Computed values

When F-bearing a-HfO2 + 5.0 HF(ads)/nm² in a rearranged geometry (surface area of 1.20 nm² per cell) is calculated with r²SCAN+rVV10 (remark: a rebuilt layer, which a real surface needn't reach; from a provisional projection; one patch of a glass that a learned potential made), the ICOHP averaged over the bonds from added F to its Hf neighbours (2 bonded, one or more over 0.6 Å higher than the F) is -3.38 eV and the mean ICOBI per F–Hf bond for added F coordinated to 2 Hf and lying more than 0.6 Å below at least one of them is 0.34. We ran ωB97M-V//ωB97X-D3(BJ) on dissociative electron ionisation of an isolated PbO molecule into Pb⁺, neutral O and 2 outgoing electrons (remark: not checked against measurements; unsure, as CCSD(T) disagrees) and found that its thermochemical threshold E_th(0 K) is 10.79 eV. We ran RPBE//r²SCAN+rVV10 on the etch step (*Si)2(*SiF)Si• + FNO(g) → (*Si)2(*SiF)SiF + NO(g) (the dangling bond taking F from FNO) on (2×1)-reconstructed Si(100) surface with each dimer atom capped by a single F (simulation cell of 1.18 nm²) (remark: r2SCAN+rVV10 missed its lab check on barriers; no saddle was found; other bonds change too; semilocal DFT tends to lower or remove radicals' barriers) and found that its overall reaction barrier, taken as the greatest climb from any state to a later one on the energy profile including desorption is 0.30 eV. We ran DFT (r2SCAN) on SnO2 (P42/mnm) with Zr on 6.25% of the Sn sites (1.7×10²¹ cm⁻³) (periodic array of neutral dopants, at the undoped r2SCAN lattice) (remark: not checked against measurements) and found that its mean normal strain (ε_xx + ε_yy + ε_zz)/3 on freeing the cell is 0.149 %, its strain along the c axis if the cell were allowed to relax is 0.133 %, its strain ⊥ c expected on cell optimisation is 0.157 %, its fractional lattice constant change divided by dopant number density is 0.87 Å3 and its calculated strain-induced band-gap shift (dopant lattice strain only) is -0.051 eV. We ran rev-vdW-DF2 on the band of the rock of NH2 bonded to Si (mixed with the motion of the slab's own bonds; 3 modes per cell) at the reacting site before the step N-H* + Hf(NEtMe)4 → N-Hf(NEtMe)3* + HNEtMe on α-cristobalite SiO2(101) with 4.9 NH2 per nm² (1.6 nm² cell) (remark: such values missed their lab check in r2SCAN+rVV10; one of several forms of this termination) and found that its harmonic band position averaged over modes with intensities as weights is 908 cm-1. When Sn-site Fe (FeSn) in rutile stannic oxide (charge 0, spin 2, about D2h symmetry, nucleus: Sn with 6 O at 2.05 to 2.11 Å, 3.16 Å from the atom with the most spin, mean of 2 alike) is calculated with DD-PBE0 on HSE06 geometries (remark: the isotropic part lacks core polarization), the ¹¹⁹Sn isotropic hyperfine parameter is -61.4 MHz and the A_dip(¹¹⁹Sn) (A∥ = A_iso + 2A_dip) is -2.64 MHz. When the ZrCl3(CO) + Cl⁺ dissociation channel of isolated ZrCl4(CO)⁺ is calculated with ωB97M-V//ωB97X-D3(BJ) (remark: not checked against measurements), the ΔE_diss(0 K) is 6.92 eV. When Zr-site Sn (SnZr) in monoclinic zirconium dioxide (No. 14) (Δμ_i = 0 for all elements, relative to the elemental phases) is calculated with rev-vdW-DF2 with HSE06 band edges (remark: not checked against measurements), the formation energy with the Fermi level at midgap is 5.99 eV and the stable charge state q at midgap E_F is 0.00 e.